r²SCAN on HSE06 geometries gives a Pd atom occupying a Ga lattice site in wurtzite gallium nitride in P6$_3$mc (charge +1, spin 1, about C3v symmetry, nucleus: Ga with 4 N at 1.93 to 1.98 Å, 3.18 Å from the atom with the most spin, mean of 3 alike) a ⁶⁹Ga quadrupole coupling constant of 13.4 MHz and a net spin within the atom's Voronoi cell of -0.002 electrons.